Computed values

monoclinic Al4P3As [No. 8], (010) facet, 9.8 Å thick layer | PBE+D3(BJ) | calculated Eg^dir 1.154 eV
trigonal InAl3N4 [No. 156], (11-20) facet, 6.4 Å thick layer | PBEsol | calculated Eg^dir 1.500 eV
Cd3HgSeTe3 [R3m] | PBE | calculated Eg^dir 0.191 eV
tetragonal Sr2TiSnO6 [No. 87] | PBEsol | calculated Eg^dir 3.082 eV